Calculated properties

Compound; Method; Minimum distance across the interface d_min [Å]; Dipole-induced potential shift at the interface [eV]
Pnma Sb2S3(100) with a Fd-3m LuIr2(100) overlayer; r²SCAN+rVV10; 2.25; -1.77
I-42d AgAlTe2(110) with a C2/m NbSb2(20-1) overlayer; r²SCAN+rVV10; 2.83; -0.04
Fdd2 Ag2O3(010) with a Fm-3m VH2(110) overlayer; r²SCAN+rVV10; 0.98; -2.34
C2/c SrAl4O7(110) with a Cmcm SrSn(111) overlayer; r²SCAN+rVV10; 2.34; 0.78